DFT results

Formula; Space group; System; Method; Remark; Result
Nb2TiVO8(010) surface; Cmmm; 10.0 Å thick layer; r2SCAN+D3(BJ)-ATM; doubtful: the cells may differ in a second way, such as a distortion that only some of them made, so their differences needn't come from the stated change; magnetic moment 0.19 μB/atom
AsSe2; -; neutral Se vacancy (next to 1 As) in a sheet, 30-atom cell; r2SCAN+D3(BJ)-ATM; doubtful; ionization potential 5.21 eV
Sc2SnO2(100) surface; I4/mmm; 5.3 Å thick layer; rVV10; -; computed band gap 0.00 eV
SrInN(100) surface; P4/nmm; 7.7 Å thick layer; DFT-r2SCAN; doubtful: the gap is so narrow that the bands may be crossed or inverted; computed band gap 0.04 eV
iridium dioxide (IrO2); -; (100) surface slab, approximately 9 Å thick; DFT-PBEsol; -; density of states within about 0.2 eV of the Fermi level 0.717 states/eV per atom
thallium monotelluride (TlTe); C2/c; Si atom occupying a Tl lattice site (Si_{Tl}), 1/16 substitution; DFT-PBEsol; doubtful; density of states within about 0.4 eV of the Fermi level 0.218 states/eV per atom
Hf8C4N; R-3m; -; SCAN+rVV10; -; density of states within about 0.4 eV of the Fermi level 0.339 states/eV per atom
MnCo5Ni4; Pmmm; -; MEAM (force field); -; volume 11.1 Å³/atom